Computed values

r2SCAN shifted to the HSE06 gap predicts that LiCdScF6 in P-31c has a RI at 589 nm (polarization ⊥ c) of 1.52 and an index of refraction along c at a wavelength of 589 nm of 1.50.
r2SCAN+rVV10 shifted to the HSE06 gap gives InSbSe3 in Pnma a refractive index n along [100] at λ = 589 nm of 3.86, a refractive index n_b at 589 nm of 4.38 and an index of refraction along c at a wavelength of 589 nm of 4.16.
r2SCAN+U shifted to the HSE06 gap predicts that Mg14FeAlO16 in Pmmm has a refractive index n along [100] at λ = 589 nm of 1.79, a refractive index n_b at 589 nm of 1.78 and an index of refraction along c at a wavelength of 589 nm of 1.79.
r2SCAN shifted to the HSE06 gap gives RbPuP2S7 in P21/c a n (λ = 589 nm, E at 5° to a) of 2.08, a refractive index n_b at 589 nm of 2.12 and an index of refraction at 589 nm almost perpendicular to the ab-plane of 2.17.
r2SCAN shifted to the HSE06 gap gives ordered Mg0.5Zn0.5S in Cm a RI at 589 nm (24° from the c axis) of 2.18, a n (λ = 589 nm, E at 14° to a) of 2.19 and a refractive index n_b at 589 nm of 2.20.
r2SCAN shifted to the HSE06 gap predicts that K3LuV2O8 in P21/m has a refractive index n_b at 589 nm of 1.87, a n (λ = 589 nm, E at 43° to a) of 1.88 and a RI at 589 nm (45° from the c axis) of 1.90.
r2SCAN+rVV10 shifted to the HSE06 gap gives Cs2(N3)Br in P4/mbm a RI at 589 nm (polarization ⊥ c) of 1.84 and an index of refraction along c at a wavelength of 589 nm of 1.65.
r2SCAN shifted to the HSE06 gap predicts that M'-type YbTaO4 has a RI at 589 nm (15° from the c axis) of 1.93, a refractive index n_b at 589 nm of 1.96 and a n (λ = 589 nm, E at 22° to a) of 2.02.
r2SCAN+U shifted to the HSE06 gap predicts that UB4O8 in C2/c has an index of refraction at 589 nm approximately perpendicular to the bc-plane of 1.88, a refractive index n_b at 589 nm of 1.88 and a RI at 589 nm (4° from the c axis) of 1.95.
r2SCAN+U shifted to the HSE06 gap predicts that CuFe3(PO4)4 in Pm has a refractive index n_b at 589 nm of 1.83, a n (λ = 589 nm, E at 18° to a) of 1.92 and a RI at 589 nm (17° from the c axis) of 2.49.
r2SCAN shifted to the HSE06 gap + spin-orbit coupling gives C5H6BiCl4N in Cc an index of refraction at 589 nm almost perpendicular to the ab-plane of 1.87, a refractive index n_b at 589 nm of 2.01 and a n (λ = 589 nm, E at 7° to a) of 2.01.
r2SCAN shifted to the HSE06 gap predicts that BeP2 in C2/c has a RI at 589 nm (39° from the c axis) of 3.20, a refractive index n_b at 589 nm of 3.23 and a n (λ = 589 nm, E at 20° to a) of 3.24.
r2SCAN+rVV10 shifted to the HSE06 gap gives C5H7N3OS2 in P-1 a RI at 589 nm (vibration direction 33° from b) of 1.60, a RI at 589 nm (vibration direction 57° from b) of 2.00 and a RI at 589 nm (36° from the c axis) of 2.11.
r2SCAN+rVV10 shifted to the HSE06 gap gives Sc2H2Br3Cl in P3m1 a RI at 589 nm (polarization ⊥ c) of 2.37 and an index of refraction along c at a wavelength of 589 nm of 2.21.
r2SCAN+rVV10 shifted to the HSE06 gap predicts that In2NbCl4F2 in C2/m has a RI at 589 nm (40° from the c axis) of 2.02, a refractive index at 589 nm nearly normal to the ac plane of 2.19 and a n (λ = 589 nm, E at 32° to a) of 2.25.
r2SCAN shifted to the HSE06 gap predicts that PdRhF6 in P21/c has a n (λ = 589 nm, E at 4° to a) of 3.07, an index of refraction at 589 nm almost perpendicular to the ab-plane of 2.51 and a refractive index n_b at 589 nm of 4.17.